Computed values

Formula  Symmetry  Case  Functional  Remark  Result
cyclo[C(CH2)CHCHCHCH]* + * → cyclo[C(CH)CHCHCHCH]* + H* over Rh(111)  -  -  harmonic transition-state theory on r2SCAN+rVV10//rev-vdW-DF2  the same calculation in rev-vdW-DF2 missed its lab check on barriers; the slab's lower magnetic state isn't used  log10(kf/s⁻¹) at 200 °C 4.2; log10(kf/s⁻¹) at 300 °C 5.7; log10(kf/s⁻¹) at 400 °C 6.8; log10 of the backward rate constant in site⁻¹ s⁻¹ at 300 °C and unit coverages 8.4; log10 of the reaction probability per incident gas molecule at 300 °C 0.0
Mg–K pair (neutral atoms, isolated)  -  head-on impact, CM-frame energies, lowest electronic state obtained  scalar-relativistic Hartree-Fock  not checked against measurements  r_min(E = 1000 eV) 0.4159 Å; r_min(E = 3000 eV) 0.2516 Å
hydroxylated (101) face of α-cristobalite SiO2 with 4.9 OH nm⁻² present as single silanols  -  band of the symmetric Si-O stretch of O bonded to two Si (mixed with the motion of the slab's own bonds; skeletal bend at Si bonded to C and three O; one mode per cell) at the reacting site after the step O-H* + SiPh(OMe)3 → O-SiPh(OMe)2* + MeOH, 1.6 nm² surface cell  r2SCAN+rVV10  the product may have lower forms; less sure, as it couples to atoms that were held  fraction of the band's vibrational character from the assigned motion 23 %
V_O in a-In-Ga-Zn-O (In:Ga:Zn = 1:3:2)  -  -  DD-PBE0  a learned potential made the glass; may be too deep; leaves out levels buried in the valence band  σ(occupied KS defect level) over sites, q = 0 0.29 eV
diamond cubic silicon  Fd-3m, No. 227  zinc–boron defect pair (Zn_{Si}–B_{Si}), spin state with total moment 0 μB for defect charge -1 and 1 μB for defect charge -2  DD-r2SCAN  the pair isn't bound at some charges; such barriers missed their lab check, and real ones can be far lower  classical barrier to electron trapping by the defect in charge state -1, from configuration-coordinate curves 0.03 eV; Marcus barrier for electron capture in charge state -1 0.02 eV; non-radiative hole-capture barrier by Marcus theory, starting from charge state -2 0.28 eV
Sr-doped monoclinic ZrO2 (P21/c) with Sr on 6.25% of cation sites and charge-compensating vacancies on 3.12% of O sites  -  +2% biaxial strain relative to the polar phase's (111) plane, lowest-energy orientation for this phase, one Zr30Sr2O62 SQS cell  r2SCAN+rVV10  not checked against measurements  mean static dielectric constant at fixed strain 21.1; static κ normal to the film at fixed strain, with the long axis about 55° and the 2-fold axis about 55° off the film normal and the normal in the obtuse angle 21.5; direction-averaged optical permittivity 4.88; minimum principal value of the static relative permittivity tensor at fixed strain 18.3; intermediate principal value of the clamped static dielectric tensor 21.8; maximum principal value of the clamped static dielectric tensor (constant strain) 23.2
amorphous Si3N4 surface with 4.3 NH2 nm⁻² and 4.3 NH nm⁻²  -  reaction Ru(tmm)(CO)3 → Ru(tmm)(CO)2* + CO (Ru(tmm)(CO)3 = tricarbonyl(trimethylenemethane)ruthenium) at a full inhibitor layer of dichlorodimethylsilane (bound by SiMe2Cl2 + H* → SiC2H6Cl* + HCl; 2.6 per nm²), less one molecule per cell,, surface cell area 1.16 nm²  rev-vdW-DF2//r2SCAN+rVV10  not checked against measurements; an unconfirmed saddle; its edge-sharing tetrahedra may be unusually reactive; one patch of a glass that a learned potential made; the slab has a lower form  transition-state level, with the zero of energy at the separated reactants 1.35 eV; activation barrier from the adsorbed state 1.88 eV; ΔE‡ shift of the TS level by the inhibitor (inhibited − uninhibited, best site on each) 0.37 eV
organosilicate glass (SiCOH) with two methyl groups to three Si (modelled as Si27C18O45H54)  -  reaction Si-O + NH3 → Si-NH2 + H-O of one molecule with one Si-O bond, at one 1.63 Å bond picked for a low transition state, with the attacked Si bonded to 4 O, and the leaving O to 2 Si at an angle of 126° to the bond  PBE0-D3(BJ) on r2SCAN+rVV10 geometries  not checked against measurements; the glass is a bond-switching model  energy of the pre-reaction complex relative to the gas-phase molecule and the bare glass -0.38 eV
a-InGaZnO (In:Ga:Zn = 2:1:3)  -  In atom (bonded to 6 O; 3.31 Å from the defect) at an O vacancy holding one H (charge +1; as H on metal; the missing O was bonded to 2 In and 1 Zn; nearest metals Zn at 1.8 Å, In at 2.0 Å, In at 2.3 Å, In at 3.3 Å and Zn at 3.5 Å)  r2SCAN meta-GGA  not checked against measurements; a learned potential made the glass; without the cell's charged background, about 0.2 eV higher per unit of positive charge; with the core hole its sign may differ  ΔEB(In 1s, initial state) with respect to the pristine-film In average 0.01 eV; defect-induced initial-state shift in the In 1s binding energy of the same atom -0.01 eV
the gas-phase dissociation Si2H5Cl → SiH2ClSiH2 + H  -  parent molecule: chlorodisilane  PBE0-D3(BJ)//ωB97X-D3(BJ)  not checked against measurements  energy required to break the bond at T = 0 K 3.57 eV
gas-phase dissociative ionization e⁻ + ZnMe(O2CH) → ZnMe⁺ + O2CH + 2 e⁻  -  -  PBE0-D3(BJ)//ωB97X-D3(BJ)  not checked against measurements  thermochemical reaction threshold ΔE(0 K) 11.72 eV
YPd2Ge  Pnma, No. 62  structure relaxed with r2SCAN, axes chosen so that a > b > c  DFT (PBEsol)  -  ρ₀λ product along a (constant mean free path approximation) 33.7 ×10⁻¹⁶ Ω m²; ρ₀λ product along b (constant mean free path approximation) 22.4 ×10⁻¹⁶ Ω m²; product of bulk resistivity and electron mean free path for current along c, with constant mean free path 47.3 ×10⁻¹⁶ Ω m²; resistivity times electron mean free path (same λ for all states, from the directional mean of the conductivity) 31.4 ×10⁻¹⁶ Ω m²